* loellingite FeAs$_2$(010) covered by orthorhombic Si$_2$N$_2$O(110): r2SCAN+rVV10 with HSE06 band edges valence band offset (Si$_2$N$_2$O relative to FeAs$_2$) -1.87 eV, conduction band offset (Si$_2$N$_2$O relative to FeAs$_2$) 3.46 eV
* tetragonal HgCdTe$_2$(001) [zincblende (100)] on an orthorhombic RuSb$_2$(101) substrate: r2SCAN+rVV10 ideal work of separation 0.88 J m-2, shortest nearest-neighbor distance across the interface 2.75 angstrom, interfacial dipole shift -0.06 eV
* crystalline MoZrN$_2$ on top of a-ZrO$_2$, with 7 O/nm² at the interface: r2SCAN (remark: a learned potential made the glass) work function of the separated electrode 5.346 eV
* tetragonal Nb$_4$O$_5$(100) on a tetragonal AlGaAs$_2$(100) [zincblende (110)] substrate: r2SCAN+rVV10 shortest nearest-neighbor distance across the interface 1.76 angstrom, interfacial dipole shift -0.80 eV